Calculations on CH3C(CH3)NC(CH3)O(ads) on Cu(111) with rev-vdW-DF2 yield a nearest-neighbour C_ads–Cu_surf distance of 2.08 angstrom, a nearest-neighbour N_ads–Cu_surf distance of 2.08 angstrom, a nearest-neighbour O_ads–Cu_surf distance of 2.01 angstrom, a longest C-C bond length in the adsorbate of 1.53 angstrom, a r_max(C–N), adsorbate-internal bonds of 1.46 angstrom and a C–O bond length in the adsorbate of 1.27 angstrom.